First-principles data

BLYP run on Al5GaN6 (P4/mmm) (remark: doubtful) finished: mh* (harmonic average over directions) = 0.612 m_e
PBE run on Cs2PbF6 (Fm-3m, no. 225), P = 1 GPa (remark: doubtful) finished: mh* (harmonic average over directions) = 6.559 m_e
PBEsol run on Ti2SnO6 (C2), -1% biaxial strain in the (001) plane (remark: doubtful) finished: mh* (harmonic average over directions) = 4.825 m_e
GLLB-SC run on Ga3PAs2 (P3m1, no. 156), P = 6 GPa finished: mh* (harmonic average over directions) = 0.210 m_e
PW91 run on TaNbV2O10 (Amm2), +2% biaxial strain in the (001) plane (remark: doubtful) finished: mh* (harmonic average over directions) = 2.086 m_e
PBE run on cubic rubidium hexafluorosilicate, +0.5% strain applied along the [001] axis (remark: doubtful) finished: mh* (harmonic average over directions) = 8.236 m_e
PBE run on Pb2SnHfS6 (Amm2, no. 38), in the unit cell of Pb2SnTiS6 (remark: doubtful) finished: mh* (harmonic average over directions) = 1.639 m_e
LAK run on MgO (P42/mnm), +1% uniaxial strain along [001] finished: mh* (harmonic average over directions) = 2.012 m_e, strain energy Es = 0.471 meV/atom, applied uniaxial stress (σ > 0 for tension) = 1.417 GPa